1. Cs2TaOI5 (space group I4mm): DFT (LDA) formation energy -1.77 eV per atom
2. Y$_2$Hf$_3$N$_4$ (space group P$\bar{3}$m1, trigonal): DFT-HSE06 formation energy -1.66 eV per atom
3. LuB$_{12}$ (space group Fm$\bar{3}$m, cubic): r2SCAN+D3(BJ) formation energy -0.27 eV per atom
4. VTiTaGe$_3$ (space group Imm2, orthorhombic): rev-vdW-DF2 formation energy -0.07 eV per atom
5. In3Ga2P4As (space group I-4m2): PET-OMat-S (machine-learned potential) formation energy -0.27 eV per atom
6. AgIn$_5$ (space group Cmmm, orthorhombic): DFT-PBEsol formation energy 0.03 eV per atom
7. LuScGa$_2$O$_6$ (space group P$\bar{3}$, trigonal): MACE-MPA-0 (machine-learned potential) formation energy -2.91 eV per atom
8. MgZn$_5$S$_5$Se (space group P3m1, trigonal): SevenNet-l3i5 (machine-learned potential) formation energy -0.89 eV per atom
9. Cr4N (space group Pm-3m): DFT-PBEsol formation energy -0.17 eV per atom
10. Ge$_6$H$_{18}$F$_2$N$_2$Pd (space group C2/m, monoclinic): rVV10 formation energy -0.13 eV per atom
11. Ru$_2$Pt$_7$ (space group P$\bar{3}$1m, trigonal): rMS-RPBEl formation energy 0.00 eV per atom
12. MnRh$_2$Ga$_4$ (space group P4/mmm, tetragonal): DFT-HSE06 formation energy -0.59 eV per atom
13. SrSn$_2$Se$_3$ (space group Immm, orthorhombic): DFT-r2SCAN formation energy -1.04 eV per atom
14. GeTiSe$_3$ (space group R$\bar{3}$, rhombohedral): DFT (LDA) (remark: doubtful: it includes the strain energy of another functional's geometry) formation energy -0.69 eV per atom
15. Ca$_2$LuSbO$_6$ (space group C2/m, monoclinic): PBEsol+D3 formation energy -2.81 eV per atom
16. Hf$_3$VTe$_8$ (space group R$\bar{3}$m, rhombohedral): r2SCAN+D3(BJ) (remark: doubtful: it includes the strain energy of another functional's geometry) formation energy -0.82 eV per atom
17. V$_3$Cr$_3$Ge$_2$ (space group Pmm2, orthorhombic): SOGGA (remark: doubtful: it includes the strain energy of another functional's geometry) formation energy -0.37 eV per atom
18. Mg$_3$AlSn$_4$ (space group Pmmm, orthorhombic): DFT-PBEsol formation energy -0.09 eV per atom
19. SrSnTi$_2$O$_6$ (space group R3, rhombohedral): DFT-HSE06 formation energy -2.81 eV per atom
20. Ti$_4$AlC$_2$Se (space group P$\bar{6}$m2, hexagonal): OFR2 formation energy -1.00 eV per atom
21. TaAl (space group Pm$\bar{3}$m, cubic): PET-OMat-S (machine-learned potential) formation energy 0.08 eV per atom; vs observed: TaAl (phase not stated): formation enthalpy = -19.2 kcal/mol (298 K)
22. PdSn$_6$ (space group P4/mmm, tetragonal): DFT-HSE06 formation energy -0.05 eV per atom
23. VAu$_6$Ni (space group P4/mmm, tetragonal): PET-OMat-S (machine-learned potential) formation energy 0.08 eV per atom
24. AlTa$_2$W$_5$ (space group Pm, monoclinic): DFT-HSE06 formation energy -0.02 eV per atom
25. Ba$_4$Al$_6$O$_{12}$Te (space group I$\bar{4}$3m, cubic): DFT-PBEsol formation energy -2.94 eV per atom
26. HfAuNi4 (space group F-43m): DFT-HSE06 (remark: doubtful: it includes the strain energy of another functional's geometry) formation energy -0.37 eV per atom
27. CrRu$_3$ (space group Pmmn, orthorhombic): DFT-HSE06 formation energy 0.33 eV per atom
28. CaH$_2$ (space group P4$_2$/mnm, tetragonal): DFT-r2SCAN formation energy -0.55 eV per atom; vs observed: CaH2 (Pnma): formation enthalpy = -186.2 kJ/mol (298 K)
29. Ni$_5$GaP (space group P4/mmm, tetragonal): AM05 formation energy -0.48 eV per atom
30. SrCuNiP$_2$ (space group F222, orthorhombic), atomic ordering with F222 symmetry: optB88-vdW (remark: doubtful: it includes the strain energy of another functional's geometry) formation energy -0.72 eV per atom
31. K$_4$HgP$_2$ (space group R$\bar{3}$m, rhombohedral): PET-OMAD-S (machine-learned potential) formation energy -0.38 eV per atom
32. MgCdMn2Te4 (space group R3m): DFT-HSE06 (remark: not the ground state) formation energy -0.77 eV per atom